{"formula": "monoclinic SnReAs", "sg": "C2/m", "xc": "r2SCAN+rVV10", "magnetization M [μB per atom]": 0.00}
{"formula": "rhombohedral silver chromium disulfide", "sg": "R3m", "xc": "r2SCAN+rVV10", "magnetization M [μB per atom]": 0.00}